Zr2CO [P4/mmm], neutral O interstitial, 32-atom cell by r2SCAN meta-GGA → maximum host-atom displacement 0.468 angstrom
TaW₃N₄ [C2], neutral C interstitial defect (Cᵢ), 24-atom cell by DFT (PBE) → maximum host-atom displacement 0.695 angstrom
TaC [P63mc], neutral C interstitial, 32-atom cell by DFT (PBEsol) → maximum host-atom displacement 1.674 angstrom
LiNbO3-type lithium metatantalate, neutral native Li interstitial (Liᵢ), 40-atom cell by DFT (PBE) → maximum host-atom displacement 0.487 angstrom
magnesium germanium nitride (MgGeN₂) [R3m], neutral native N interstitial (Nᵢ), 28-atom cell by DFT (PBEsol) → maximum host-atom displacement 0.548 angstrom
ordered Sc₀.₂₅In₀.₇₅N [Pm3̄m], neutral native Sc interstitial (Scᵢ), 32-atom cell by DFT (PBEsol) → maximum host-atom displacement 2.070 angstrom
BiTaN₂S [P6̄m2], neutral N-site vacancy (VN) (4-fold site), 30-atom cell by r2SCAN meta-GGA → maximum host-atom displacement 0.288 angstrom
ordered Hf₀.₂₅Zr₀.₇₅O₂ [I4̄2m], neutral Cu interstitial defect (Cuᵢ), 24-atom cell by DFT (PBE) → maximum host-atom displacement 0.269 angstrom
VPt₃ [Pm3̄m], neutral H interstitial defect (Hᵢ), 32-atom cell by DFT (PBE) → maximum host-atom displacement 0.080 angstrom
GaAlS₃ [C2/m], neutral native Al interstitial (Alᵢ), 30-atom cell by DFT (PBE) → maximum host-atom displacement 2.027 angstrom
Ge₁₁Si₃ [P1], neutral native Si interstitial (Siᵢ), 42-atom cell by DFT (PBEsol) → maximum host-atom displacement 0.234 angstrom
CsYO₂ [P6₃/mmc], neutral Li interstitial defect (Liᵢ), 32-atom cell by DFT (PBEsol) → maximum host-atom displacement 0.501 angstrom